Formula  System  Method  Remark  Calculated E_g at Γ (70-atom periodic sheet) [eV]
one HF molecule on free-standing monolayer h-BN with a divacancy  in its physisorption well  HSE06-D3(BJ) on r2SCAN+rVV10 geometries  the molecule can also react with the sheet  2.88